First-principles data

Formula	System	Theory	Remark	Quadrupole coupling C_Q of ¹⁷O [MHz]
low-density amorphous structure of InGaZnO4 at 5.53 grams per cubic centimetre	O atom (bonded to 2 In and 1 Ga; 3.34 Å from the defect) at an O vacancy holding two H (charge +2; as one H on metal and a hydroxyl; the missing O was bonded to 1 In and 2 Ga; nearest metals Ga at 1.7 Å, In at 2.2 Å, Ga at 2.5 Å, Zn at 3.0 Å and Ga at 3.5 Å)	HSE06 on r²SCAN geometries	such values missed their lab check; a learned potential made the glass	4.64